With PBE, we obtain for ordered Sn0.25Ge0.25Si0.5O2 (space group C2, no. 5) (remark: doubtful: it includes the strain energy of another functional's geometry) a SnSiO4–GeSiO4 mixing energy (C2221 endmembers as reference) of 1.146 meV per atom.